Calculations on the reaction H2O2* → 2 OH* on Rh(111) precovered with 3.0 CH2CHCH2 per nm² (1.01 nm² cell) with rev-vdW-DF2 yield a breaking O–O bond length in the transition state of 1.65 Å, a rigid-slab imaginary frequency at the first-order saddle point, given as a positive number of 314 cm^-1, a Q$_{ads}$^TS (Bader, net) of -0.22 e and a zero-point energy correction to the forward activation energy of -0.04 eV.